DFT results

With PBEsol, we obtain for WMoSi4(100) (C2/m) (11.8 Å film) (remark: doubtful: it includes the strain energy of another functional's geometry) a γ_surf of 2.69 J/m2.
Calculations on HfZrS4(010) (P2_1/m) (7.5 Å film) with PBE (remark: doubtful: it includes the strain energy of another functional's geometry) yield a γ_surf of 0.66 J/m2.